Simulation summary

We ran CCSD(T)//ωB97X-D3(BJ) on the electron-induced heterolysis MgF(OH) → MgF⁺ + OH⁻ in the gas phase (remark: not checked against measurements) and found that its thermochemical threshold at 0 K is 10.73 eV.
When the gas-phase dissociative ionization e⁻ + Ta(iPr)F4 → Ta(iPr)F3 + F⁺ + 2 e⁻ is calculated with ωB97M-V//ωB97X-D3(BJ) (remark: not checked against measurements), the thermochemical threshold at 0 K is 23.47 eV.
When the gas-phase dissociative electron attachment e⁻ + AlCl2(Me-amd) → AlCl(Me-amd) + Cl⁻ (Me-amd: N,N'-dimethylacetamidinato) is calculated with B2GP-PLYP-D3(BJ)//ωB97X-D3(BJ) (remark: not checked against measurements), the thermochemical threshold at 0 K is 1.81 eV.
We ran B2GP-PLYP-D3(BJ)//ωB97X-D3(BJ) on the gas-phase dissociative ionization e⁻ + AlH(tBu) → AlH + tBu⁺ + 2 e⁻ (remark: not checked against measurements) and found that its thermochemical threshold at 0 K is 8.14 eV.
When the gas-phase dissociative electron attachment e⁻ + Mo(NMe2) → Mo + NMe2⁻ is calculated with B2GP-PLYP-D3(BJ)//ωB97X-D3(BJ) (remark: not checked against measurements), the thermochemical threshold at 0 K is 1.87 eV.
We ran ωB97M-V//ωB97X-D3(BJ) on the gas-phase dissociative ionization e⁻ + BMe(PH3) → BMe⁺ + PH3 + 2 e⁻ (remark: not checked against measurements; a ground state's spin is unsure) and found that its thermochemical threshold at 0 K is 8.79 eV.
When the gas-phase dissociative electron attachment e⁻ + CCl3O → COCl2⁻ + Cl (parent molecule: trichloromethoxy radical) is calculated with r²SCAN-D4//ωB97X-D3(BJ) (remark: not checked against measurements), the thermochemical threshold at 0 K is -1.89 eV.
We ran PBE0-D3(BJ)//ωB97X-D3(BJ) on the gas-phase ion-pair formation e⁻ + Ir(hfac)(C2H4) → Ir(C2H4)⁺ + hfac⁻ + e⁻ (hfac: hexafluoroacetylacetonato) (remark: not checked against measurements) and found that its thermochemical threshold at 0 K is 7.47 eV.
We ran B2GP-PLYP-D3(BJ)//ωB97X-D3(BJ) on the gas-phase dissociative ionization e⁻ + PbF2 → PbF + F⁺ + 2 e⁻ (remark: not checked against measurements) and found that its thermochemical threshold at 0 K is 21.79 eV.
When e + ZrClBr₂ → Br + ZrClBr+ + 2e (dissociative ionization, gas phase) is calculated with CCSD(T)//ωB97X-D3(BJ) (remark: not checked against measurements), the thermochemical threshold at 0 K is 11.80 eV.
When the gas-phase dissociative ionization e⁻ + AlMe2(acac) → AlMe2 + acac⁺ (rearranged) + 2 e⁻ (acac: acetylacetonato) is calculated with r²SCAN-D4//ωB97X-D3(BJ) (remark: not checked against measurements), the thermochemical threshold at 0 K is 14.21 eV.
When the gas-phase dissociative ionization e⁻ + GaMe(NMe2) → Ga(NMe2)⁺ + CH3 + 2 e⁻ is calculated with B2GP-PLYP-D3(BJ)//ωB97X-D3(BJ) (remark: not checked against measurements), the thermochemical threshold at 0 K is 8.49 eV.
When the gas-phase dissociative ionization e⁻ + GeCl3(OPh) → GeCl2(OPh) + Cl⁺ + 2 e⁻ is calculated with ωB97M-V//ωB97X-D3(BJ) (remark: not checked against measurements), the thermochemical threshold at 0 K is 16.84 eV.
When Cl⁺ fragment ion production via e⁻ + CH₂Cl → CH₂ + Cl⁺ + 2e⁻ in the gas phase is calculated with PBE0-D3(BJ)//ωB97X-D3(BJ) (remark: not checked against measurements), the thermochemical threshold at 0 K is 17.10 eV.
We ran ωB97M-V//ωB97X-D3(BJ) on the gas-phase ion-pair formation e⁻ + SiMe3(nPr) → SiMe3⁺ + nPr⁻ + e⁻ (remark: not checked against measurements) and found that its thermochemical threshold at 0 K is 9.99 eV.
When the gas-phase ion-pair formation e⁻ + FCN → CN⁺ + F⁻ + e⁻ (parent molecule: cyanogen fluoride) is calculated with r²SCAN-D4//ωB97X-D3(BJ) (remark: not checked against measurements), the thermochemical threshold at 0 K is 15.91 eV.